Simulation summary

We ran DFT-LDA on a (010) film of Sc6SiSe5 (about 12 Å thick ({110} on the underlying cubic axes), with Y for the outermost Sc) and found that its calculated E_gap is 0.00 eV. When a sheet of Na2H6PtO6 (P-3) (1 layer) is calculated with r2SCAN+rVV10, the electron affinity χ is 1.50 eV. When CrPd6Ru2 (Immm) is calculated with MACE-MPA-0 (machine-learned potential), the elastic Debye temperature θ_D is 345.6 K. When a Va_Se^{0} center (site 8 of 8) in ordered PtSe1.6Te0.4 (P3m1) (periodic cell with 45 atoms) is calculated with r2SCAN+D3(BJ), the density of states within about 0.4 eV of the Fermi energy is 0.283 states/eV per atom. When ordered Hg0.75Zn0.25Se (100) (I-42m) (thickness t = 12.0 Å) is calculated with DFT (r2SCAN), the ionization potential (IP) is 6.19 eV. When a Va_Au^{0} center (12-fold site) in MgAu6 (P4/mmm) (periodic cell with 28 atoms) is calculated with rev-vdW-DF2, the density of states within about 0.4 eV of the Fermi energy is 0.285 states/eV per atom. When a N_P center in ordered ScP0.5As0.5 (R-3m) (1 in every 13 substituted) is calculated with DFT (PBEsol), the substitution energy is 0.61 eV. When CaTa2O6 (calcium metatantalate) (C2/m) is calculated with MACE-MPA-0+D3(BJ) (machine-learned potential), the formation energy per atom is -3.19 eV/atom. We ran HSE12s on ZrInSn (Cmcm) and found that its density of states within about 0.4 eV of the Fermi energy is 0.422 states/eV per atom. We ran DFT (PBEsol) on a Va_Ta^{0} center (6-fold site) in Ba2Ta5O9 (P4/mmm) (relative to the pure elements, supercell of 32 atoms) and found that its ΔE_f is 4.83 eV. We ran r2SCAN-L on a Va_N^{0} center (next to 3 W and 3 Zr) in ZrNbW2N4 (P-6m2) (periodic cell with 32 atoms) and found that its density of states within about 0.4 eV of the Fermi energy is 0.333 states/eV per atom. We ran hybrid DFT (HSE06) on a Zn_Ge center in GeS2 (germanium disulfide) (I-42d) (1 in every 10 substituted) and found that its calculated widest band gap in the vicinity of the Fermi level is 2.901 eV, its calculated E_LUMO − E_HOMO is 0.098 eV, its net spin magnetization integrated over the cell is 2 Bohr magnetons and its maximum site-projected spin moment is 0.286 Bohr magnetons. As measured, undoped GeS2 (amorphous, glass) has an optical gap of 3.2 eV (approximate). We ran DFT (PBEsol) on TaCo2Al5 (I4/mmm) (remark: without LO-TO splitting) and found that its highest Γ-point phonon frequency is 394 cm^-1. When Cd4SSe3 (C2/m) is calculated with DFT (PBEsol) (remark: doubtful: it relaxed to a cell whose proportions differ from the given one's by over 8%), the density of states within about 0.4 eV of the Fermi energy is 0.295 states/eV per atom. We ran DFT (r2SCAN) on a S_Pt^{0} center (next to 3 S, 1 Se and 2 Te) in Pt2S2SeTe (Cm) (periodic cell with 36 atoms) and found that its density of states within about 0.4 eV of the Fermi energy is 0.195 states/eV per atom. When La8Ag2Al (C2/m) is calculated with optB86b-vdW, the density of states within about 0.4 eV of the Fermi energy is 1.165 states/eV per atom. When the (010) surface plane of SrSiO3 (strontium metasilicate) (Pna2_1) (thickness t = 16.9 Å) is calculated with DFT (r2SCAN), the electron affinity χ is 1.16 eV. When a nanosheet of ordered GaSe0.5S0.5 (Pmn2_1) (2-layer) is calculated with HSE06+D3, the ionization potential (IP) is 6.24 eV. We ran r2SCAN+SOC on MgPtAs (110) (F-43m) (thickness t = 10.7 Å) and found that its work function is 4.32 eV. When InMnGaF6 (11-20) (P312) (thickness t = 8.1 Å) is calculated with DFT (r2SCAN), the magnetic moment per atom is 0.56 Bohr magnetons per atom. We ran HISS on NaCuZrTe3 (Pnma) and found that its calculated E_gap is 0.89 eV. We ran PBEsol+DMFT on a sheet of TiNbSe (P4/nmm) (2 layers) and found that its long-time d-shell moment in the paramagnet (maximum over sites) is 0.091 Bohr magnetons, its highest instantaneous on-site magnetic moment of the d electrons is 1.738 Bohr magnetons and its mass enhancement m*/m is 1.142. We ran hybrid DFT (HSE06) on a Sn_In center (site 2 of 5) in In5Al2PAs6 (Imm2) (1 in every 10 substituted) (remark: doubtful: it includes the strain energy of another functional's geometry) and found that its substitution energy is 1.38 eV. When V5Ir (010) (Cmmm) (thickness t = 12.5 Å) is calculated with DFT (PBEsol), the work function is 4.77 eV. When Sc4TiIr5 (110) (P4/mmm) (thickness t = 4.4 Å) is calculated with DFT-LDA (remark: doubtful: it includes the strain energy of another functional's geometry), the surface energy γ is 2.28 J/m2. When a neutral O vacancy in CoPbO6At (P312) (27-atom cell, from the pure elements) is calculated with DFT (PBEsol) (remark: doubtful: the cell isn't fully relaxed), the ΔE_f is 1.00 eV. We ran DFT (r2SCAN) on a (010)-oriented film of Ba3Au4 (thickness ≈ 12 Å) and found that its density of states within about 0.2 eV of the Fermi energy is 0.549 states/eV per atom. When CaCo2BP (100) (I4mm) (thickness t = 5.4 Å) is calculated with hybrid DFT (HSE06), the density of states within about 0.2 eV of the Fermi energy is 0.371 states/eV per atom. When a Hf_Zr center in LaZrSi (P4/nmm) (1 in every 8 substituted) is calculated with DFT (r2SCAN), the lattice parameter a is 4.324 Å, the lattice parameter c is 8.037 Å, the average bond length at the dopant site (8 nearest neighbors) is 2.931 Å and the relative variation of the volume per atom is -0.325 %. We ran DFT (PBEsol) on Na2SrO2 (11-20) (P-3m1) (thickness t = 7.5 Å) and found that its electron affinity χ is 1.69 eV. When Pt substituting for Ni in Hf2NiAsP (P63/mmc) (1 in 6) is calculated with DFT (r2SCAN), the density of states within about 0.4 eV of the Fermi energy is 0.233 states/eV per atom. When ordered Ge0.4Si0.6C (Imm2) is calculated with DFT (PBEsol), the density of states within about 0.2 eV of the Fermi energy is 0.148 states/eV per atom.